Formula	System	Method	Remark	Self-trapping energy [eV]
inverse perovskite SnCa$_3$O	self-localized electron	DFT-r2SCAN	no self-trapped carrier was found	0.00